With optB88-vdW//rev-vdW-DF2, we obtain for the reaction CH2CC* → CHCC* + H* on Ru(10-11) (remark: not checked against measurements) a reaction energy (each species adsorbed separately) of -0.12 eV.
With RPBE//r²SCAN+rVV10, we obtain for the reaction Hf(NMe2)4 → C8H23HfN4* + H* (by C-H scission; Hf(NMe2)4 = tetrakis(dimethylamido)hafnium) on pristine Mo(110) (surface cell area 1.12 nm²) (remark: not checked against measurements) a reaction energy (from the separated reactants to the adsorbed products) of -0.60 eV.